PBEsol gives a (001) slab of In6GaBi2 (about 8 Å thick, orientation given in the ordered crystal's axes, with magnesium in place of the outermost indium) an average nearest-neighbour interatomic distance of 2.961 angstrom, a z_max − z_min of the atomic positions of 4.967 angstrom and a distance from a substituent to the closest unsubstituted atom of the slab of 2.877 angstrom.
r2SCAN predicts that IrRhPd(10-10) (P-3m1, no. 164) (9.4 Å thick film) has an average nearest-neighbour interatomic distance of 2.644 angstrom, a slab thickness d between the centres of the outermost atoms of 8.601 angstrom and a min. internuclear distance of 2.590 angstrom.
HSE06 gives the (100) surface of BeZnS2 (Pna21) (9.3 Å film) an average nearest-neighbour interatomic distance of 2.108 angstrom, a slab thickness d between the centres of the outermost atoms of 7.691 angstrom and a min. internuclear distance of 1.965 angstrom.
PBEsol predicts that the (010) surface of RbK2SnSb3 (Cm) (6.5 Å film) has an average nearest-neighbour interatomic distance of 3.152 angstrom, a slab thickness d between the centres of the outermost atoms of 5.316 angstrom and a min. internuclear distance of 2.750 angstrom.
r2SCAN predicts that the (100) surface of YCo2BGe (I4mm) (5.6 Å film) has an average nearest-neighbour interatomic distance of 2.186 angstrom, a slab thickness d between the centres of the outermost atoms of 4.216 angstrom and a min. internuclear distance of 1.916 angstrom.
HSE06 gives Y2CF2(11-20) (P-3m1, no. 164) (7.3 Å thick film) an average nearest-neighbour interatomic distance of 2.267 angstrom, a slab thickness d between the centres of the outermost atoms of 5.562 angstrom and a min. internuclear distance of 2.207 angstrom.
PBEsol gives the (11-20) surface of IrCo3Ni2 (P3m1) (5.1 Å film) an average nearest-neighbour interatomic distance of 2.376 angstrom, a slab thickness d between the centres of the outermost atoms of 3.983 angstrom and a min. internuclear distance of 2.332 angstrom.
PBEsol predicts that a (10-10) slab of Fe3Ga (~13 Å thick, outermost Fe replaced by Co) has an average nearest-neighbour interatomic distance of 2.444 angstrom, a z_max − z_min of the atomic positions of 11.81 angstrom and a distance from a substituent to the closest unsubstituted atom of the slab of 2.339 angstrom.
r2SCAN predicts that TaNbN(010) (P21/m, no. 11) (7.7 Å thick film) has an average nearest-neighbour interatomic distance of 2.093 angstrom, a slab thickness d between the centres of the outermost atoms of 6.152 angstrom and a min. internuclear distance of 2.018 angstrom.
r2SCAN predicts that the (100) surface of Pt2CuGa (I4/mmm) (6.0 Å film) has an average nearest-neighbour interatomic distance of 2.593 angstrom, a slab thickness d between the centres of the outermost atoms of 4.102 angstrom and a min. internuclear distance of 2.548 angstrom.
PBEsol predicts that a (100) slab of Y3Sc7 (thickness ≈ 8 Å, indexed as {110} in the underlying cubic cell, Ti substituted for the outermost Sc) has an average nearest-neighbour interatomic distance of 3.076 angstrom, a z_max − z_min of the atomic positions of 6.540 angstrom and a distance from a substituent to the closest unsubstituted atom of the slab of 2.871 angstrom.
HSE06 predicts that the (110) surface of MgZnTe2 (I-42d) (11.1 Å film) has an average nearest-neighbour interatomic distance of 2.659 angstrom, a slab thickness d between the centres of the outermost atoms of 9.415 angstrom and a min. internuclear distance of 2.584 angstrom.
r2SCAN gives Ba3Pd7In2(100) (C2/m, no. 12) (14.0 Å thick film) an average nearest-neighbour interatomic distance of 2.842 angstrom, a slab thickness d between the centres of the outermost atoms of 13.19 angstrom and a min. internuclear distance of 2.665 angstrom.
PBEsol predicts that a (110) film of FeCo5Al4 (about 8 Å thick, with Zn for the outermost Al) has an average nearest-neighbour interatomic distance of 2.389 angstrom, a z_max − z_min of the atomic positions of 6.304 angstrom and a distance from a substituent to the closest unsubstituted atom of the slab of 2.457 angstrom.
r2SCAN gives the (010) surface of Ba2CaF6 (Immm) (11.9 Å film) an average nearest-neighbour interatomic distance of 2.360 angstrom, a slab thickness d between the centres of the outermost atoms of 11.79 angstrom and a min. internuclear distance of 2.168 angstrom.
r2SCAN predicts that VNiGe(100) (P21/m, no. 11) (10.9 Å thick film) has an average nearest-neighbour interatomic distance of 2.394 angstrom, a slab thickness d between the centres of the outermost atoms of 10.11 angstrom and a min. internuclear distance of 2.312 angstrom.
r2SCAN gives Ag5Cu2(11-20) (R-3m, no. 166) (7.0 Å thick film) an average nearest-neighbour interatomic distance of 2.651 angstrom, a slab thickness d between the centres of the outermost atoms of 5.772 angstrom and a min. internuclear distance of 2.379 angstrom.
r2SCAN+D3(BJ) predicts that a 2D form of VOCl (Pmmn, no. 59) (1-layer) has an average nearest-neighbour interatomic distance of 2.099 angstrom, a z_max − z_min of the atomic positions of 5.240 angstrom, a unit-cell edge length a of 3.316 angstrom and a unit-cell parameter b of 3.749 angstrom.
r2SCAN predicts that Fe4ZnGa(010) (C2/m, no. 12) (6.0 Å thick film) has an average nearest-neighbour interatomic distance of 2.473 angstrom, a slab thickness d between the centres of the outermost atoms of 4.175 angstrom and a min. internuclear distance of 2.447 angstrom.
HSE06 gives the (100) surface of Ga2Al3As3Sb2 (Imm2) (8.3 Å film) an average nearest-neighbour interatomic distance of 2.503 angstrom, a slab thickness d between the centres of the outermost atoms of 7.069 angstrom and a min. internuclear distance of 2.424 angstrom.
PBEsol predicts that V5MnFe4(101) (P4/mmm, no. 123) (11.1 Å thick film) has an average nearest-neighbour interatomic distance of 2.375 angstrom, a slab thickness d between the centres of the outermost atoms of 10.26 angstrom and a min. internuclear distance of 2.241 angstrom.
r2SCAN gives ordered YIn0.2Al0.8(110) (P4/mmm, no. 123) (5.1 Å thick film) an average nearest-neighbour interatomic distance of 3.125 angstrom, a slab thickness d between the centres of the outermost atoms of 3.369 angstrom and a min. internuclear distance of 3.107 angstrom.
r2SCAN gives Cd3O2Cl2(001) (P21/c, no. 14) (8.9 Å thick film) an average nearest-neighbour interatomic distance of 2.253 angstrom, a slab thickness d between the centres of the outermost atoms of 8.671 angstrom and a min. internuclear distance of 2.041 angstrom.
HSE06 gives CdHgZnSe3(010) (Cm, no. 8) (10.5 Å thick film) an average nearest-neighbour interatomic distance of 2.504 angstrom, a slab thickness d between the centres of the outermost atoms of 8.949 angstrom and a min. internuclear distance of 2.396 angstrom.
PBEsol gives a (001) slab of RhAsTe (~12 Å thick, outermost As replaced by Bi) an average nearest-neighbour interatomic distance of 2.500 angstrom, a z_max − z_min of the atomic positions of 11.46 angstrom and a distance from a substituent to the closest unsubstituted atom of the slab of 2.632 angstrom.
PBEsol gives a (110) film of GdHg (about 13 Å thick, with Lu for the outermost Gd) an average nearest-neighbour interatomic distance of 3.109 angstrom, a z_max − z_min of the atomic positions of 10.28 angstrom and a distance from a substituent to the closest unsubstituted atom of the slab of 3.026 angstrom.
r2SCAN predicts that Sc2ZrIn(100) (I-4m2, no. 119) (6.5 Å thick film) has an average nearest-neighbour interatomic distance of 3.056 angstrom, a slab thickness d between the centres of the outermost atoms of 4.446 angstrom and a min. internuclear distance of 3.000 angstrom.
PBEsol gives BaMgSi(010) (Pnma, no. 62) (4.8 Å thick film) an average nearest-neighbour interatomic distance of 2.765 angstrom, a slab thickness d between the centres of the outermost atoms of 3.304 angstrom and a min. internuclear distance of 2.543 angstrom.
PBEsol predicts that a (110) film of Zr3Ti2Zn (about 9 Å thick, with Mn for the outermost Ti) has an average nearest-neighbour interatomic distance of 2.594 angstrom, a z_max − z_min of the atomic positions of 6.766 angstrom and a distance from a substituent to the closest unsubstituted atom of the slab of 2.444 angstrom.
r2SCAN+D3(BJ) predicts that a sheet of Ti2Sn3S4Se6 (Cm) (1 layer) has an average nearest-neighbour interatomic distance of 2.543 angstrom, a z_max − z_min of the atomic positions of 3.313 angstrom, a unit-cell edge length a of 3.662 angstrom and a unit-cell parameter b of 31.81 angstrom.
r2SCAN predicts that CaTi2Ir2(100) (I4/mmm, no. 139) (8.4 Å thick film) has an average nearest-neighbour interatomic distance of 2.551 angstrom, a slab thickness d between the centres of the outermost atoms of 6.250 angstrom and a min. internuclear distance of 2.368 angstrom.
r2SCAN gives RuIrPd(11-20) (P3m1, no. 156) (4.1 Å thick film) an average nearest-neighbour interatomic distance of 2.550 angstrom, a slab thickness d between the centres of the outermost atoms of 2.731 angstrom and a min. internuclear distance of 2.409 angstrom.